Simulation summary

bare θ-TaN(0001), ending in Ta, ordered monolayer of the thiol C18H38S (R-SH → RS* + ½ H2, R = octadecyl), 5.38 molecules per nm², 2 per cell by BEEF-vdW on rev-vdW-DF2 geometries (remark: not checked against measurements) -> work function of the bare surface 5.25 eV
the reaction 3/2 [Cu(Me-amd)]2(g) + 3 [Al(CH3)2Cl]2(g) → Cu3Al(s) + 3 Al(Me-amd)Cl2(g) + 2 Al(CH3)3(g) + 6 CH3(g), Me-amd: N,N'-dimethylacetamidinate by ωB97M(2) with measured sublimation enthalpies and rev-vdW-DF2's formation energy of the solid (remark: the same calculation in ωB97M-V missed its lab check) -> ΔH<sub>rxn</sub>(298 K) 8.78 eV
cubic Y<sub>2</sub>O<sub>3</sub>, vacancy–Si defect pair (V<sub>O</sub>–Si<sub>Y</sub>), Y site (6 × O, 2.25–2.33 Å), q = +3 by r²SCAN (remark: such values missed their lab check, which had only other elements) -> initial-state ΔBE(Y 3d) vs. defect-free crystal (single atom at r = 2.8 Å from defect center) 1.15 eV, initial-state Y 3d core-level binding-energy shift relative to the perfect crystal (single atom 2.9 Å from the defect center, lower value of the 2 inequivalent sites at that distance) 1.12 eV, initial-state chemical shift of the yttrium 3d binding energy, referenced to the perfect lattice, for the atom with the higher value of 2 distinct kinds lying 2.9 Å from the centre of the defect 1.29 eV, initial-state ΔBE(Y 3d) vs. defect-free crystal (single atom at r = 4.6 Å from defect center) 0.50 eV
clean β-Ga<sub>2</sub>O<sub>3</sub>(010) surface, F atom (in F3Si; bonded to Si; one of 2 alike) of reacted SiF4 (split into F3Si (on Ga and O) and F (on Ga)), areal coverage of 0.73 per square nanometer by HSE06 ΔSCF on r2SCAN+rVV10 geometries (remark: its lab check passed, but had no case like this; the surface is metastable, as it has a lower form; other products may be lower) -> BE(F 1s) relative to E<sub>vac</sub> of the surface prior to adsorption (single-line experimental calibration) 693.35 eV